Crystal  Space group  Method  Result
tetragonal Zr2Ni2InSb  I-42d  r2SCAN shifted to the HSE06 gap  zero-frequency electronic refractive index 4.65; ε∞ 21.6; optical constant n at 589 nm 4.46; birefringence in the long-wavelength limit 0.021; birefringence value (Δn) at λ = 589 nm 0.103; direct-transition absorption onset at α = 1 × 10⁴ cm⁻¹ 0.65 eV
half-Heusler TaRhSn  -  GW (G₀W₀@r2SCAN)  calculated Eg^dir 1.81 eV; Z(VBM) 0.76; quasiparticle weight at the conduction band minimum 0.75; calculated energy gap including spin-orbit interaction 1.23 eV; calculated SOC-corrected minimum direct gap 1.58 eV